First-principles data

At the r2SCAN+D3(BJ) level, a F atom occupying an O lattice site (FO) (next to 3 Al) in hexagonal ScIn$_2$AlO$_6$ (space group P$\bar{6}$m2, no. 187) (1 of 18 replaced) shows a theoretical largest eigenvalue gap in the neighborhood of the Fermi level of 2.754 eV and a theoretical E$_{LUMO}$ − E$_{HOMO}$ of 0.000 eV.
At the PET-OMat-S (machine-learned potential) level, a (11$\bar{2}$0) slab of rhombohedral PbSnSTe (space group R3m, no. 160) (4.3 Å thin film) shows a surface energy of 0.13 J m-2.
At the rev-vdW-DF2 level, a sheet of r-BN (space group R3m) (1 layer) shows a cleavage energy E$_{cl}$ of 0.35 J m-2.
At the r2SCAN meta-GGA level, a (10$\bar{1}$0) slab of wurtzite beryllia (18.7 Å thin film) shows an electron affinity (EA) of 0.92 eV. Experimentally, BeO (P63mc) has an electron affinity of 1.5 eV.
According to optB88-vdW, trigonal IrAsI (space group P3m1, no. 156) has a ΔE$_f$ of -0.09 eV/atom.
At the DFT (PBE) level, monoclinic HfTi$_4$N$_5$ (space group C2/m, no. 12) shows a unit-cell parameter a of 10.13 Å, a b-axis lattice constant of 3.054 Å and a unit-cell edge length c of 7.481 Å.
According to DFT (PBEsol), a (10$\bar{1}$0) slab of trigonal VMoN$_2$ (space group P$\bar{3}$m1, no. 164) (9.6 Å thin film) has a surface energy of 2.38 J m-2.
At the revPBE level, a (111) slab of beta-cobalt metal (16.0 Å thin film) shows a total magnetic moment per atom of 1.66 μB per atom.